r²SCAN+rVV10 gives a-As-Te-Se (34 at.% Te and 26 at.% Se, balance As) (remark: a learned potential made the glass; this method failed its lab check; its conductivities tend to be low) a thermal conductivity (Allen-Feldman, 600 K) of 0.133 W m⁻¹ K⁻¹.